First-principles data

MgMnPt4Al2 in R-3m by DFT-r2SCAN (remark: elastically unstable) => density 12.9 g/cm³
AlIn4Ag3La2 in No. 115 by DFT-r2SCAN => density 7.44 g/cm³
SnBi2BaS6 in No. 146 by r2SCAN+rVV10 => density 5.28 g/cm³
K2Li2TiSe4 in I-42m by r2SCAN+rVV10 (remark: elastically unstable) => density 2.62 g/cm³
Cu3KTe2 in No. 12 by DFT-r2SCAN => density 5.70 g/cm³
InZnAu2 in No. 11 by DFT-r2SCAN => density 12.7 g/cm³
CrScSr2O6 in No. 12 by r2SCAN+U => density 5.07 g/cm³
Ga2Au5Sr2 in No. 123 by DFT-r2SCAN => density 11 g/cm³